Computed values

TM predicts that Fe4Mn (No. 12) ((001) in-plane biaxial strain of +3.6%) has a theoretical bandgap energy of 0.00 eV.
SG4 predicts that ordered In0.875Ga0.125As0.5P0.5 (No. 6) (remark: doubtful: the gap is so narrow that the bands may be crossed or inverted) has a theoretical bandgap energy of 0.02 eV.
DFT (r2SCAN) gives Mo5Ru2 (No. 12) a theoretical bandgap energy of 0.00 eV.
HSE06+D3(BJ) predicts that ordered TaMo0.5W0.5S4 (No. 25) has a theoretical bandgap energy of 0.00 eV.
hybrid DFT (HSE06) gives Ag3C4LiN4S4 (No. 1) a theoretical bandgap energy of 4.06 eV.
TPSS gives Al3NbRu2 (No. 123) a theoretical bandgap energy of 0.00 eV.
DFT (r2SCAN) gives AuIn4La12Ni (No. 189) a theoretical bandgap energy of 0.00 eV.
DFT-PBEsol gives cesium trichlorocobaltate(II) (No. 194) ((0001) in-plane biaxial strain of +1.5%) (remark: doubtful) a theoretical bandgap energy of 0.00 eV.
DFT (r2SCAN) gives AlNi2Y2 (No. 71) a theoretical bandgap energy of 0.00 eV.
hybrid DFT (HSE06) gives O6Si2Ti (No. 5) (sheared by +3.6% between the [001] and [010] axes) a theoretical bandgap energy of 6.10 eV.
DFT-PBEsol gives Au3Cu3Pd2 (No. 10) a theoretical bandgap energy of 0.00 eV.
PBE0@PBE gives ordered Ge0.5Si0.5O2 (No. 8) (ordered, space group Cm, 75% unlike pairs) a theoretical bandgap energy of 7.22 eV.
DFT (LDA) gives C14H4Te12 (P-1) (at 4.5 GPa) a theoretical bandgap energy of 0.00 eV.
hybrid DFT (HSE06) predicts that ordered In0.375Ga0.625Sb0.625As0.375 (No. 25) has a theoretical bandgap energy of 0.34 eV.
hybrid DFT (HSE06) gives Hf2Ir3Ru3Sc3Zr (No. 44) ((010) in-plane biaxial strain of -0.75%) a theoretical bandgap energy of 0.00 eV.
DFT (r2SCAN) predicts that ordered YAs0.25P0.5Sb0.25 (No. 10) has a theoretical bandgap energy of 0.00 eV.
DFT (r2SCAN) predicts that SrAuSe2 (C2/m) has a theoretical bandgap energy of 0.00 eV.
hybrid DFT (HSE06) gives As4Ga3In4P3 (No. 160) (at 1.5 GPa) a theoretical bandgap energy of 0.87 eV.
v2-sregTM predicts that C2GeSeTi4 (No. 187) has a theoretical bandgap energy of 0.00 eV.
WC predicts that CaGa6Ni (No. 123) has a theoretical bandgap energy of 0.00 eV.
DFT (r2SCAN) predicts that ScPdSn2 (P4/nmm) (on the lattice of GdPdSn2) has a theoretical bandgap energy of 0.00 eV.
PBEsol+DMFT gives CaGa2Rh3 (No. 191) a theoretical bandgap energy of 0.00 eV.
DD-r²SCANH gives chlorothiazide form I (C7H6ClN3O4S2) ((001) in-plane biaxial strain of +1.5%) a theoretical bandgap energy of 6.23 eV.
LAK predicts that Al4HfIr5 (No. 123) has a theoretical bandgap energy of 0.00 eV.